Ru(0001), with a quarter layer of O in hcp hollows (2×2), surface Ru atom (bonded to 9 Ru, and to Si of the adsorbate; 1.2 Å below the adsorbate-free surface's top heavy atom) beside reacted SiMeCl3 (split into CH3ClSi (on O and Ru) and 2 × Cl (on Ru)), coverage 0.99 per nm² by r2SCAN+rVV10 (remark: other products may be lower) → shortest Ru–Ru bond length 2.54 Å, longest Ru–Ru bond length 2.79 Å, surface–adsorbate Ru–Si bond length 2.34 Å